DFT results

DFT-r2SCAN run on reduced-density amorphous InGaZnO4 (ρ = 4.75 g cm⁻³), Ga atom (bonded to 4 O; 2.72 Å from the defect) at an O vacancy holding one H (charge -1; as H on metal; the missing O was bonded to 2 In and 1 Zn; nearest metals In at 2.1 Å, In at 2.1 Å, Zn at 2.2 Å, Zn at 2.7 Å and Zn at 3.6 Å) (remark: not checked against measurements; a learned potential made the glass; metals trap two of the electrons, and in HSE06 such forms are almost never as stable as charge +1; without the cell's charged background, about 0.2 eV higher per unit of positive charge; with the core hole its sign may differ) finished: initial-state Ga 1s core-level shift (CLS) from the mean Ga binding energy in the defect-free film = 0.13 eV, Ga 1s binding energy shift in the initial-state approximation, relative to the same atom without the defect = -0.30 eV